Computed values

reaction TiOCl(g) → TiO(g) + Cl(g) by CCSD(T)//ωB97X-D3(BJ) (remark: not checked against measurements; some of this molecule's thresholds have a large triples correction) => bond cleavage energy at 0 K 4.63 eV
unimolecular gas-phase decomposition of Mo(CO)(PH3) to Mo(CO) + PH3 by r²SCAN-D4//ωB97X-D3(BJ) (remark: not checked against measurements; a ground state's spin is unsure; the neutral has a lower form) => bond cleavage energy at 0 K 1.15 eV
gas-phase dissociation tBuNH2 → NHtBu + H, parent molecule: tert-butylamine by B2GP-PLYP-D3(BJ)//ωB97X-D3(BJ) (remark: not checked against measurements) => bond cleavage energy at 0 K 4.18 eV
gas-phase dissociation MoCl(PMe3) → MoCl + PMe3 by CCSD(T)//ωB97X-D3(BJ) (remark: not checked against measurements) => bond cleavage energy at 0 K 1.72 eV
gas-phase dissociation BF3(PMe3) → BF3 + PMe3 by ωB97M-V//ωB97X-D3(BJ) (remark: not checked against measurements) => bond cleavage energy at 0 K 0.65 eV
reaction TiH4(g) → TiH3(g) + H(g) by ωB97M-V//ωB97X-D3(BJ) (remark: not checked against measurements) => bond cleavage energy at 0 K 2.26 eV
the gas-phase dissociation SnBr2 → SnBr + Br by B2GP-PLYP-D3(BJ)//ωB97X-D3(BJ) (remark: not checked against measurements) => bond cleavage energy at 0 K 3.36 eV
unimolecular gas-phase decomposition of GeO(OH)2 to GeO(OH) + OH by r²SCAN-D4//ωB97X-D3(BJ) (remark: not checked against measurements) => bond cleavage energy at 0 K 3.71 eV
the gas-phase dissociation GeCl2(C2H4) → GeCl(C2H4) + Cl by ωB97M-V//ωB97X-D3(BJ) (remark: not checked against measurements) => bond cleavage energy at 0 K 3.68 eV
the gas-phase dissociation InCl(OH2) → In(OH2) + Cl by CCSD(T)//ωB97X-D3(BJ) (remark: not checked against measurements) => bond cleavage energy at 0 K 4.59 eV
unimolecular gas-phase decomposition of Fe(CO)(NO)2 to Fe(CO)(NO) + NO by B2GP-PLYP-D3(BJ)//ωB97X-D3(BJ) (remark: not checked against measurements) => bond cleavage energy at 0 K 1.82 eV
reaction SiH2FCl(g) → SiH2Cl(g) + F(g) by ωB97M-V//ωB97X-D3(BJ) (remark: not checked against measurements) => bond cleavage energy at 0 K 6.61 eV
unimolecular gas-phase decomposition of La(OH)2 to La(OH) + OH by ωB97M-V//ωB97X-D3(BJ) (remark: not checked against measurements) => bond cleavage energy at 0 K 5.12 eV
reaction SbOBr(g) → SbO(g) + Br(g) by r²SCAN-D4//ωB97X-D3(BJ) (remark: not checked against measurements) => bond cleavage energy at 0 K 2.98 eV
gas-phase dissociation TeH(iPr) → Te(iPr) + H by r²SCAN-D4//ωB97X-D3(BJ) (remark: not checked against measurements; a structure keeps a stray imaginary mode) => bond cleavage energy at 0 K 2.67 eV
gas-phase dissociation MoO2Cl(OEt) → MoO2Cl + OEt by B2GP-PLYP-D3(BJ)//ωB97X-D3(BJ) (remark: not checked against measurements; a structure keeps a stray imaginary mode) => bond cleavage energy at 0 K 4.39 eV